{"compound": "Pb2PdBr6", "space_group": "P21/c", "method": "r2SCAN+rVV10", "E_f [eV/atom]": -0.84}
{"compound": "HfPt2", "space_group": "I4/mmm", "method": "r2SCAN", "E_f [eV/atom]": -1.11}